According to mTASK, trigonal SbGaSO₆ (#149) has a hole mass (harmonic mean over directions) of 0.447 m_e.